DFT results

cubic BN (F-43m) doped with Mg on 1.56% of the B sites (1.3×10²¹ cm⁻³), periodic impurity array (q = 0), undoped r2SCAN latt. params., site sym. -43m by r2SCAN (remark: not checked against measurements) → mean bond distance between the magnesium atom and its first neighbours 1.822 Å, shift of Mg away from its nominal lattice site 0.00 Å, magnetic moment per dopant atom 0.97 Bohr magnetons, mean bond distance between the atom to be replaced and its first neighbours in the perfect host crystal 1.563 Å